Simulation summary

With r²SCAN, we obtain for tetragonal BCa2Co14 (P42/mnm) a formation enthalpy of 0.0 eV atom⁻¹.
Calculations on Mo2Pd (C2/m) with r²SCAN yield a formation enthalpy of 0.0 eV atom⁻¹.
With r²SCAN, we obtain for tetragonal Ca4ClIIr2Sc (I4/mcm) a formation enthalpy of -1.0 eV atom⁻¹.
With r²SCAN, we obtain for hexagonal BeCTi (P63/mmc) a formation enthalpy of -0.6 eV atom⁻¹.
With r2SCAN+rVV10, we obtain for trigonal CsN4ReSi (P-3m1) a formation enthalpy of -0.7 eV atom⁻¹.
Calculations on hexagonal AlLa3Sb5 (P63/mcm) with r2SCAN+rVV10 yield a formation enthalpy of -1.0 eV atom⁻¹.
With r2SCAN+rVV10, we obtain for CsCuAl3Si (P4/nmm) a formation enthalpy of -0.2 eV atom⁻¹.
Calculations on TaRuTe4 (C2/m) (no spin) with r²SCAN yield a formation enthalpy of -0.4 eV atom⁻¹.
Calculations on rhombohedral Al31Ir32Zn (R3m) with r²SCAN yield a formation enthalpy of -1.0 eV atom⁻¹.
Calculations on tetragonal KLiMgSiTe4 (I-4) with HSE06 yield a formation enthalpy of -0.8 eV atom⁻¹.
Calculations on rhombohedral H3Mo3N (R-3m) with BEEF-vdW yield a formation enthalpy of 0.0 eV atom⁻¹.
With r²SCAN, we obtain for Ca7CdO8 (Fm-3m) a formation enthalpy of -3.0 eV atom⁻¹.
Calculations on cubic Ca6In2O (Fm-3m) with r²SCAN yield a formation enthalpy of -1.0 eV atom⁻¹.
Calculations on orthorhombic AlHf2O7Y (Cmcm) with r²SCAN yield a formation enthalpy of -3.7 eV atom⁻¹.
With r²SCAN, we obtain for monoclinic O6TeZr2 (P21/c) a formation enthalpy of -2.8 eV atom⁻¹.
Calculations on monoclinic silicon (Si) (C2/m) with r²SCAN yield a formation enthalpy of 0.1 eV atom⁻¹.
With r2SCAN+rVV10, we obtain for orthorhombic I3OPa (Pnma) a formation enthalpy of -1.9 eV atom⁻¹.
With r²SCAN, we obtain for U3Cu3Sn4 (I-43d) a formation enthalpy of -0.3 eV atom⁻¹.
Calculations on cubic Cd7Te8Zn (F-43m) with r2SCAN+rVV10 yield a formation enthalpy of -0.5 eV atom⁻¹.
With r²SCAN, we obtain for Co2Ge3 (C2/c) a formation enthalpy of 0.0 eV atom⁻¹.
Calculations on cubic Cu7Ge2 (Im-3m) with r²SCAN yield a formation enthalpy of 0.1 eV atom⁻¹.
Calculations on orthorhombic P3Pt5Sr (Cmcm) with r²SCAN yield a formation enthalpy of -0.7 eV atom⁻¹.
With r²SCAN, we obtain for monoclinic B2O5Tl2Zn (C2) a formation enthalpy of -1.9 eV atom⁻¹.
With r2SCAN0, we obtain for triclinic BrCdF15Pd7 (P1) a formation enthalpy of -1.7 eV atom⁻¹.